Simulation summary

TaWB (Ima2) was studied in PBEsol, where its calculated energy band gap equals 0.00 eV.
ordered BeTe0.5Se0.5 (I-42d, #122) was studied in G0W0 with spin-orbit coupling, where its calculated energy band gap equals 3.39 eV.
In2Cs2O3 (Pnc2, #30) was studied in an optimally tuned hybrid with spin-orbit coupling, where its calculated energy band gap equals 2.88 eV.
Within rev-vdW-DF2, AuBiPb2SrS5 (Cm, #8) is found to have a calculated energy band gap of 1.04 eV.